Calculated properties

amorphous SiO2 with 4.1 OH per nm², reaction [C4H10O2Si]H* + HfCp(NMe2)3 → [C4H10O2Si]Hf(C5H5)(NMe2)2* + HNMe2 (HfCp(NMe2)3 = (cyclopentadienyl)tris(dimethylamido)hafnium) at a full inhibitor layer of butyltrihydroxysilane (bound by Si(nBu)(OH)3 + H* → SiC4H11O2* + H2O; 2.8 per nm²), less one molecule per cell,, 1.45 nm² cell, gas at 10 Pa
functional: transition-state theory on r2SCAN+rVV10
remark: not checked against measurements; one patch of a glass that a learned potential made; the slab has a lower form; with estimated vibrations
log10 of the site-normalized net reaction rate in s⁻¹ at 150 °C, with competing channels neglected: 4.1
log10 of the site-normalized net reaction rate in s⁻¹ at 250 °C, with competing channels neglected: 4.1
log10 of the site-normalized net reaction rate in s⁻¹ at 350 °C, with competing channels neglected: 4.0

low-density a-InGaZnO4 (ρ = 5.53 g/cm³), Ga atom (bonded to 4 O; 3.47 Å from the defect) at an O vacancy (charge 0; the missing O was bonded to 4 In; nearest metals In at 2.0 Å, In at 2.1 Å, In at 2.5 Å, In at 2.5 Å and Ga at 3.5 Å)
functional: r²SCAN
remark: not checked against measurements; a learned potential made the glass; with the core hole its sign may differ
initial-state gallium 1s core-electron binding energy minus its mean value in the film without defects: 0.19 eV
defect-induced initial-state shift in the Ga 1s binding energy of the same atom: 0.07 eV